{"formula": "HfSi2GeO8", "sg": "Cmmm", "xc": "r2SCAN+rVV10", "formation energy from the elements [eV atom⁻¹]": -2.76}
{"formula": "AlCuPt2", "sg": "P4/mmm", "xc": "optB88-vdW", "formation energy from the elements [eV atom⁻¹]": -0.69}
{"formula": "ScCuTe2", "sg": "I-42d", "xc": "DFT-PBEsol", "softest optical mode frequency at q = 0 (negative if unstable) [cm-1]": 38.99}
{"formula": "InAl2PAs2", "sg": "Imm2", "case": "at 1 GPa", "xc": "DFT-PBEsol", "computed E_gap [eV]": 1.41}